## amorphous HfO$_2$ with 6.7 OH/nm², reaction O-H* + LaCp3 → O-La(C5H5)2* + CpH (LaCp3 = tris(cyclopentadienyl)lanthanum) at a full inhibitor layer of aniline (bound by aniline + OH* → C6H6N* + H2O; 4.2 per nm²), A = 1.19 nm², P = 10 Pa
transition-state theory on optB88-vdW//r²SCAN+rVV10 results
remark: not checked against measurements; a surface atom is drawn up, over an unknown barrier; an unconfirmed saddle; one patch of a glass that a learned potential made; with estimated vibrations
log10 of net reaction events per site per second at 150 °C, disregarding competing reactions: -19.0
log10 of net reaction events per site per second at 250 °C, disregarding competing reactions: -15.8
log10 of net reaction events per site per second at 350 °C, disregarding competing reactions: -13.6

## clean molybdenum (110) surface, reaction CHO2* + H2 → HCOOH + H* at a full inhibitor layer of HCOOH (bound by HCOOH → CHO2* + ½ H2; 7.2 per nm²), A = 1.54 nm², P = 10 Pa
transition-state theory on rev-vdW-DF2//r²SCAN+rVV10 results
remark: r2SCAN+rVV10 missed its lab check on layers' densities and losses; a lower path may exist; the saddle may be that of another motion
log10 of net reaction events per site per second at 150 °C, disregarding competing reactions: -15.2
log10 of net reaction events per site per second at 250 °C, disregarding competing reactions: -11.7
log10 of net reaction events per site per second at 350 °C, disregarding competing reactions: -9.3
log10 of net reaction events per site per second at 450 °C, disregarding competing reactions: -7.6

## β-Si3N4(0001) with 6.0 OH and 6.0 NH per nm², carrying the product of O-H* + Mo(PhEt)2 → O-Mo(PhEt)(PhEt·H)*, reaction Mo(PhEt)(PhEt·H)* + H2 → MoH(PhEt)(PhEt·H)* + H* (with that H on an atom that held the fragment), A = 1.50 nm², P = 10 Pa
transition-state theory on r²SCAN+rVV10 results
remark: not checked against measurements; a by-product's leaving isn't counted; a lower path may exist; a product has no bond to the surface, and might desorb; other bonds change too; the product can fall back, so it assumes a further step that takes 1 s; the reference surface relaxed to a lower form; the slab has a lower form; the surface rearranged as it relaxed
log10 of net reaction events per site per second at 150 °C, disregarding competing reactions: -8.6
log10 of net reaction events per site per second at 250 °C, disregarding competing reactions: -6.8
log10 of net reaction events per site per second at 350 °C, disregarding competing reactions: -7.2
log10 of net reaction events per site per second at 450 °C, disregarding competing reactions: -7.7

## amorphous MoO$_3$, OH coverage 4.1 nm⁻² (native MoOx model), reaction Mo(MeCp)(CO)2(NO) → Mo(CO)2(NO)* + MeCp* (Mo(MeCp)(CO)2(NO) = dicarbonyl(methylcyclopentadienyl)(nitrosyl)molybdenum), A = 1.46 nm², P = 10 Pa
transition-state theory on optB88-vdW//r²SCAN+rVV10 results
remark: r2SCAN+rVV10 missed its lab check on sticking probabilities; a lower path may exist; a structure isn't fully relaxed; one patch of a glass that a learned potential made; other bonds change too; the saddle may be that of another motion; with estimated vibrations
log10 of net reaction events per site per second at 150 °C, disregarding competing reactions: -15.5
log10 of net reaction events per site per second at 250 °C, disregarding competing reactions: -12.9
log10 of net reaction events per site per second at 350 °C, disregarding competing reactions: -11.2
log10 of net reaction events per site per second at 450 °C, disregarding competing reactions: -10.1

## amorphous SiO$_2$ with 4.1 OH/nm², reaction O-H* + LaCp3 → O-La(C5H5)2* + CpH (LaCp3 = tris(cyclopentadienyl)lanthanum) at a full inhibitor layer of (dimethylamino)trimethylsilane (bound by SiMe3(NMe2) + H* → SiC3H9* + C2H7N; 2.8 per nm²), less one molecule per cell,, A = 1.45 nm², P = 10 Pa
transition-state theory on optB88-vdW//r²SCAN+rVV10 results
remark: not checked against measurements; one patch of a glass that a learned potential made; the slab has a lower form; with estimated vibrations
log10 of net reaction events per site per second at 150 °C, disregarding competing reactions: 4.1
log10 of net reaction events per site per second at 250 °C, disregarding competing reactions: 3.8
log10 of net reaction events per site per second at 350 °C, disregarding competing reactions: 3.0

## w-CoO(0001) with a bridging OH density of 5.7 × 10¹⁴ cm⁻² (Co native oxide model), reaction O-H* + Hf(NMe2)4 → O-Hf(NMe2)3* + HNMe2 (Hf(NMe2)4 = tetrakis(dimethylamido)hafnium) at a full inhibitor layer of 3-hexyne (bound by hexyne + H* → C6H11*; 2.8 per nm²), A = 1.40 nm², P = 10 Pa
transition-state theory on rev-vdW-DF2//r²SCAN+rVV10 results
remark: not checked against measurements; from a constrained structure, not a true saddle; the final products' energy is unknown; this method nearly closes the oxide's gap; with estimated vibrations
log10 of net reaction events per site per second at 150 °C, disregarding competing reactions: -49.2
log10 of net reaction events per site per second at 250 °C, disregarding competing reactions: -40.8
log10 of net reaction events per site per second at 350 °C, disregarding competing reactions: -35.1

## Si$_{0.5}$Ge$_{0.5}$(100) carrying OH on the Si and H on the Ge of each dimer, alternately on either side of the row, reaction O-H* + Ru(tmm)(CO)3 → O-Ru(CO)3(tmm·H)* (Ru(tmm)(CO)3 = tricarbonyl(trimethylenemethane)ruthenium), A = 1.22 nm², P = 10 Pa
transition-state theory on rev-vdW-DF2//r²SCAN+rVV10 results
remark: this method missed its lab check on sticking probabilities; a lower path may exist; one random arrangement of the alloy; the product can fall back, so it assumes a further step that takes 1 s; the saddle covers only part of the step; the saddle may be that of another motion
log10 of net reaction events per site per second at 150 °C, disregarding competing reactions: -9.0
log10 of net reaction events per site per second at 250 °C, disregarding competing reactions: -10.0
log10 of net reaction events per site per second at 350 °C, disregarding competing reactions: -10.7
log10 of net reaction events per site per second at 450 °C, disregarding competing reactions: -11.2

## bare W(110), reaction Hf(NMe2)4 → C8H23HfN4* + H* (by C-H scission; Hf(NMe2)4 = tetrakis(dimethylamido)hafnium) at a full inhibitor layer of octylphosphonic acid (bound by OctPO3H2 → PC8H18O3* + ½ H2; 5.4 per nm²), less one molecule per cell,, 1.48 nm² cell, gas at 10 Pa
transition-state theory on r²SCAN+rVV10 results
remark: not checked against measurements; from a constrained structure, not a true saddle; the final products' energy is unknown; the inhibitors move aside, over an unknown barrier; the reference layer relaxed to a lower form; with estimated vibrations
log10 of net reaction events per site per second at 150 °C, disregarding competing reactions: -75.4
log10 of net reaction events per site per second at 250 °C, disregarding competing reactions: -62.3
log10 of net reaction events per site per second at 350 °C, disregarding competing reactions: -53.4